DFT results

KBe2B3O7 [Pmn21] by HSE06 hybrid DFT -> calculated E_g^dir 6.78 eV, calculated E_gap with SO coupling 6.72 eV
Co2ZrSi2 [I4/mmm] by r2SCAN meta-GGA -> interband part of Im ε(ω) at a photon energy of 0.5 eV 40, interband part of Im ε(ω) at a photon energy of 0.75 eV 34, interband part of Im ε(ω) at a photon energy of 1 eV 26, interband part of Im ε(ω) at a photon energy of 1.25 eV 21, interband part of Im ε(ω) at a photon energy of 1.5 eV 17, interband part of Im ε(ω) at a photon energy of 2 eV 16
Pd2In2Sn [Pmmn] by r2SCAN meta-GGA -> interband part of Im ε(ω) at a photon energy of 3 eV 11, interband part of Im ε(ω) at a photon energy of 5 eV 6.5
Pd6MgSb [P4/mmm] by r2SCAN meta-GGA -> interband part of Im ε(ω) at a photon energy of 0.5 eV 35, interband part of Im ε(ω) at a photon energy of 0.75 eV 38, interband part of Im ε(ω) at a photon energy of 1 eV 47, interband part of Im ε(ω) at a photon energy of 1.25 eV 56, interband part of Im ε(ω) at a photon energy of 1.5 eV 35, interband part of Im ε(ω) at a photon energy of 2 eV 24
Al2Ag3Mg [P4/mmm] by r2SCAN meta-GGA -> absorption cross section per unit volume of a small sphere in water from 400 to 700 nm 10 μm²/μm³, absorption cross section per unit volume of a small sphere in water from 700 to 1350 nm 3.3 μm²/μm³
Sn6PdBa2 [P-3m1] by r2SCAN meta-GGA -> mean atoms-in-molecules (AIM) charge on Ba 1.22 e, mean atoms-in-molecules (AIM) charge on Pd -0.77 e, mean atoms-in-molecules (AIM) charge on Sn -0.28 e
SnGaRbTe3 [Cmcm] by r²SCAN+rVV10 -> interband part of Im ε(ω) at a photon energy of 3 eV 9.6, interband part of Im ε(ω) at a photon energy of 5 eV 9.1
Mn2NaCs3Cl9 [P-3m1] by r²SCAN+U+rVV10 -> electron occupation of the 5p subshell per cesium atom 6.0, centroid of the occupied Cs 5p PDOS (E_F = 0) -6.58 eV, electron occupation of the 3d subshell per manganese atom 5.1, centroid of the occupied Mn 3d PDOS (E_F = 0) -3.65 eV, electron occupation of the 3p subshell per chlorine atom 5.7, centroid of the occupied Cl 3p PDOS (E_F = 0) -2.17 eV
Ga2EuTe4 [Cccm] by r²SCAN+rVV10 -> Eu spin moment magnitude (with SOC) 6.87 Bohr magnetons
Al3PdMg2 [P63/mmc] by r2SCAN meta-GGA -> shear modulus G 52.7 GPa, Young's modulus E 133 GPa, Poisson's ratio ν 0.26, crystallographic density D_x 3.83 g/cc, incompressibility K 91.7 GPa, universal elastic anisotropy index 0.11
CaIn4SnS8 [R3m] by r²SCAN+rVV10 -> mean atoms-in-molecules (AIM) charge on Ca 1.52 e, mean atoms-in-molecules (AIM) charge on In 1.41 e, mean atoms-in-molecules (AIM) charge on Sn 1.17 e, mean atoms-in-molecules (AIM) charge on S -1.04 e
Rb3B12H12Br [R-3m] by HSE06 hybrid DFT -> calculated E_g^dir 6.15 eV, calculated E_gap with SO coupling 5.99 eV, calculated minimum direct band gap with spin-orbit coupling 6.03 eV